Simulation summary

C2 Li1 Lu1 O6 (space group R-3, No. 148), substitutional indium on the lutetium site (In_Lu), site fraction 1/4 / r²SCAN / substitutional energy: 5.24 eV
Ca1 Ir1 Mg2 (space group Cmcm, No. 63), substitutional lead on the magnesium site (Pb_Mg), site fraction 1/16 / rMS-RPBEl (remark: doubtful: it includes the strain energy of another functional's geometry) / substitutional energy: -0.08 eV
TeI4 (space group P-1), Se substituting for I (1-fold site), 1 in 24 / rVV10 / substitutional energy: 1.63 eV
Si6 Sr1 (space group Cmcm, No. 63), substitutional nickel on the silicon site (Ni_Si) (site 2 of 3), site fraction 1/36 / r2SCAN+rVV10 / substitutional energy: -1.39 eV
Ag3 Cr1 S4 (space group I-42m, No. 121), substitutional antimony on the sulfur site (Sb_S), site fraction 1/16 / PET-OMat-S (machine-learned potential) / substitutional energy: 1.43 eV
W3Cr (space group Fm-3m), V substituting for Cr, 1 in 8 / r²SCAN (remark: doubtful) / substitutional energy: -1.00 eV
Br4 Cl2 Rb2 Te1 (space group I4/m, No. 87), substitutional sulfur on the tellurium site (S_Te), site fraction 1/4 / GGA-PBEsol / substitutional energy: 1.97 eV
Co2 Si3 V1 (space group R3m, No. 160), substitutional iron on the cobalt site (Fe_Co) (next to 5 Si and 3 V), site fraction 1/8 / r²SCAN / substitutional energy: 0.86 eV
Ca3La3Sn4 (space group Amm2), Y substituting for La (site 1 of 2), 1 in 9 / PET-OMAD-S (machine-learned potential) / substitutional energy: 0.07 eV
Ni3Ti-type TiPt₃, substitutional hafnium on the titanium site (Hf_Ti) (site 2 of 2), site fraction 1/8 / GGA-PBEsol / substitutional energy: -0.74 eV
Y5AgZn2 (space group Fmmm), Al substituting for Zn, 1 in 8 / r²SCAN / substitutional energy: -0.23 eV
Ca2AgAl7 (space group P-4m2), Li substituting for Ag, 1 in 4 / MACE-MPA-0 (machine-learned potential) / substitutional energy: 0.31 eV
β-HfMo₂O₈ (space group C2/c, No. 15), substitutional bismuth on the hafnium site (Bi_Hf), site fraction 1/4 / vdW-DF2 (remark: doubtful: it includes the strain energy of another functional's geometry) / substitutional energy: 8.86 eV
Nb5 Ta2 Ti1 (space group I4/mmm, No. 139), substitutional zirconium on the titanium site (Zr_Ti), site fraction 1/4 / rev-vdW-DF2 (remark: doubtful: it includes the strain energy of another functional's geometry) / substitutional energy: 0.18 eV
Ti5Co2 (space group P-1), Ta substituting for Ti (12-fold site), 1 in 20 / r²SCAN / substitutional energy: 0.48 eV
MgY2Al (space group P4/mmm), Zn substituting for Al, 1 in 8 / PET-OMAD-S (machine-learned potential) / substitutional energy: 0.33 eV
RuB2 (space group Pmmn), Nb substituting for Ru, 1 in 8 / optB88-vdW (remark: doubtful: it includes the strain energy of another functional's geometry) / substitutional energy: -0.48 eV
Zr6RuBi2 (space group P31m), Ta substituting for Zr (13-fold site), 1 in 18 / rev-vdW-DF2 (remark: doubtful: it includes the strain energy of another functional's geometry) / substitutional energy: 1.41 eV
MgLa2Zn3In4 (space group C222), Ag substituting for In (site 2 of 3), 1 in 12 / GGA-PBEsol / substitutional energy: 0.30 eV
Ge4 Ir3 Pt1 (space group Pm, No. 6), substitutional antimony on the germanium site (Sb_Ge) (next to 4 Ir and 2 Pt), site fraction 1/16 / BEEF-vdW (remark: doubtful: it includes the strain energy of another functional's geometry) / substitutional energy: 0.28 eV
Al8 As3 P1 Sb4 (space group Pm, No. 6), substitutional zinc on the aluminum site (Zn_Al) (site 7 of 8), site fraction 1/16 / optB86b-vdW (remark: doubtful: it includes the strain energy of another functional's geometry) / substitutional energy: 0.53 eV
Al4 N1 P3 (space group R3m, No. 160), substitutional arsenic on the phosphorus site (As_P) (site 3 of 3), site fraction 1/12 / GGA-PBEsol / substitutional energy: 0.50 eV
Cu2Sn (space group P4/nmm), Cd substituting for Sn, 1 in 8 / DFT-LDA (remark: doubtful: it includes the strain energy of another functional's geometry) / substitutional energy: 0.34 eV
ilmenite-type LiNbO₃, substitutional selenium on the oxygen site (Se_O), site fraction 1/24 / GGA-PBEsol / substitutional energy: 4.31 eV
Sn2GeSi (space group Pm), Sb substituting for Sn (site 4 of 6), 1 in 12 / r²SCAN / substitutional energy: 0.58 eV
In2 Se1 (space group P6₃/mmc, No. 194), substitutional cadmium on the indium site (Cd_In), site fraction 1/16 / MACE-MPA-0 (machine-learned potential) / substitutional energy: 0.00 eV
δ′-NbN, substitutional indium on the niobium site (In_Nb), site fraction 1/18 / r²SCAN / substitutional energy: 4.85 eV
B2 Be1 C2 (space group Pmmn, No. 59), substitutional mercury on the boron site (Hg_B) (site 3 of 3), site fraction 1/16 / GGA-PBEsol / substitutional energy: 7.88 eV
rhombohedral Sb₂Te₃, substitutional gallium on the antimony site (Ga_Sb), site fraction 1/14 / r2SCAN+D3(BJ) / substitutional energy: -0.06 eV
Al1 Nb3 V8 (space group P3m1, No. 156), substitutional tantalum on the vanadium site (Ta_V) (site 2 of 4), site fraction 1/24 / GGA-PBEsol / substitutional energy: 0.37 eV
Al1 Cr8 Zr3 (space group P3m1, No. 156), substitutional hafnium on the zirconium site (Hf_Zr) (next to 12 Cr and 4 Zr), site fraction 1/9 / optB88-vdW (remark: doubtful: it includes the strain energy of another functional's geometry) / substitutional energy: -0.19 eV
c-Zr₃N₄ (space group I-43d, No. 220), substitutional bromine on the nitrogen site (Br_N), site fraction 1/16 / r2SCAN+rVV10 / substitutional energy: 5.60 eV